DFT results

Crystal, Case, Theory, ⟨q_Bader⟩ over 2 Zn atoms at 3.9 Å from the defect centre [e], Bader charge on a single O atom at 5.0 Å from the defect centre [e]
wurtzite zinc monoxide, "(Vac_Zn–S_O) defect complex, charge -2", r2SCAN, 1.27, -1.28